| Formula | Symmetry | System | Functional | Remark | log10 of the vacancy concentration per host atom required to trap 50% of the O at 100 °C | log10 of the vacancy concentration per host atom required to trap 50% of the O at 400 °C | log10 of the vacancy concentration per host atom required to trap 50% of the O at 800 °C |
|---|---|---|---|---|---|---|---|
| TiB2 | P6/mmm | O trapped at a vacancy of Ti | r2SCAN | not checked against measurements | -28.2 | -16.2 | -10.6 |
| scandium trialuminide | Pm-3m | O at a vacancy trap on the Al sublattice | r2SCAN | not checked against measurements | -5.6 | -3.4 | -2.4 |
| rhodium monosilicide | Pnma | O at a vacancy trap on the Si sublattice | PBEsol on rescaled r²SCAN geometries | not checked against measurements | -23.6 | -13.3 | -8.6 |
| dinickel silicide | Pnma | O at a vacancy trap on the Si sublattice | PBEsol on rescaled r²SCAN geometries | not checked against measurements | -10.1 | -5.8 | -3.8 |
| Al1 Sc1 | Pm-3m | O at a vacancy trap on the Al sublattice | RPBE on rescaled r²SCAN geometries | not checked against measurements | -9.0 | -5.2 | -3.5 |
| titanium(III) nitride | Fm-3m | O at a vacancy trap on the Ti sublattice | r²SCAN+rVV10 on rescaled r²SCAN geometries | not checked against measurements | -12.5 | -7.4 | -5.1 |
| tantalum heminitride | P-31m | O at a vacancy trap on the N sublattice, lowest in energy of the symmetry-distinct N sites | r²SCAN+rVV10 on rescaled r²SCAN geometries | not checked against measurements | -25.9 | -14.6 | -9.3 |